DFT results

crystal & space group & system & method & remark & result \\
\hline
reactant complex of the gas-phase abstraction Cu(Me-amd) + CH3 → Cu(CH3NC(CH2)NCH3) + CH4 & - & doublet; Me-amd: N,N'-dimethylacetamidinate & PBE0-D3(BJ)//ωB97X-D3(BJ) & not checked against measurements & relative enthalpy at 298 K (vs. separated reactants) -126.7 kJ/mol \\
vitreous SnO₂ & - & reaction Sn-O + HCl → Sn-Cl + H-O of one molecule with one Sn-O bond, attack at the Sn of one SnO5 unit, 1.97 Å bond picked for low final-state energy, leaving O shared by 2 Sn with a bridging angle of 142° & rev-vdW-DF2 on r2SCAN+rVV10 geometries & the same calculation in r2SCAN+rVV10 missed its lab check on reaction energies; a learned potential made the glass; other bonds change too; the search is unsure in glasses with a metal; the molecule falls apart with no barrier; the attacked bond doesn't fully break & net reaction energy E_rxn (reference: molecule in vacuum and empty glass matrix, negative values favorable) -0.05 eV \\
O4 Si1 Zr1 & I4₁/amd & pair made of an aluminum atom occupying a silicon lattice site and a phosphorus atom occupying a silicon lattice site, charge +1, spin 1/2, about Cs symmetry, nucleus: Al with 4 O at 1.71 to 1.81 Å, part of the defect, 1.81 Å from the atom with the most spin & hybrid DFT (HSE06) & the sign means little, as η is near 1 & quadrupole coupling constant C_Q(²⁷Al) -12.9 MHz; EFG asymmetry parameter η 1 \\
amorphous In-Zn-O with In:Zn = 1:5 & - & O atom (bonded to 2 In and 2 Zn; 3.66 Å from the defect) at interstitial H (charge -1; as a hydroxyl; nearest metals Zn at 2.5 Å, Zn at 2.5 Å, Zn at 2.5 Å, Zn at 2.6 Å and Zn at 3.1 Å) & LAK on r2SCAN geometries & such values missed their lab check; a learned potential made the glass; it may ionize in a larger cell; metals trap two of the electrons, and in HSE06 such forms are almost never as stable as charge +1 & ¹⁷O quadrupolar coupling constant C_Q 2.50 MHz \\